Simulation summary

| Compound | Symmetry | Case | Functional | Remark | Result |
|---|---|---|---|---|---|
| Ba₂HfMoO₆ (barium hafnium molybdenum oxide) | Fm3̄m, cubic | neutral point defect Mo_Hf, 40-atom simulation cell | AM05 | - | density of states within about 0.4 eV of the Fermi level 0.437 states/eV per atom; spin polarisation near the Fermi level 5.78 %; net spin moment of the cell 0.634 μB; largest spin moment on one atom 0.217 μB |
| Fe₃As (iron arsenide) | P6₃/mmc, hexagonal | (101̄0) surface, 13.0 Å thick film | optB86b-vdW | doubtful: it includes the strain energy of another functional's geometry | surface energy 1.1 J/m² |
| Ba₂WO₃F₄ | Cc, monoclinic | point defect Br_F (site 3 of 4), 1 in every 16 substituted | DFT (r2SCAN) | doubtful: the cell isn't fully relaxed | calculated widest gap near the Fermi level 3.081 eV; calculated gap between filled and empty levels 3.081 eV |
| intermetallic ScZrRuIr | F4̄3m, cubic | - | DFT (r2SCAN) | - | density of states within about 0.2 eV of the Fermi level 0.235 states/eV per atom |